Simulation summary

[HSE] hexagonal lanthana, oxygen self-interstitial next to an oxygen self-interstitial, charge -1, spin 1/2, about C1 symmetry, nucleus: La with 7 O at 2.32 to 2.78 Å, 4.81 Å from the atom with the most spin (remark: this charge is never the stable one; the isotropic part lacks core polarization): isotropic part of the ¹³⁹La hyperfine tensor = 43.7 MHz, anisotropic ¹³⁹La hyperfine coupling constant b (A∥ = a + 2b) = 7.27 MHz